First-principles data

Within r2SCAN, LaFeNiAs2 (I-4m2) is found to have a g(E_F) of 0.55 per eV per atom.
Sc3PS2 (Immm) was studied in r2SCAN, where its elastic constant C44 equals 51.4 GPa, its elastic constant C55 equals 96.3 GPa and its elastic constant C66 equals 51.6 GPa.